First-principles data

Compound; Space group; Theory; Result
RbCsAt₂; I4₁/amd; r2SCAN meta-GGA; calculated bandgap energy 3.62 eV
MnSiF₆; Fm3̄m; r2SCAN meta-GGA; E(lowest non-FM order) − E(FM) -2 meV per magnetic atom
spinel Rh₂CoO₄; -; r²SCAN+U; V/N 11.1 Å³ per atom
GaAl2CrO6; R3; r²SCAN+U; calculated bandgap energy 3.93 eV